According to DFT (r2SCAN), CoGa3Mg (No. 62) has a formation energy of -0.12 eV/atom.
At the DFT (r2SCAN) level, B3CoHf (No. 63) shows a formation energy of -0.66 eV/atom.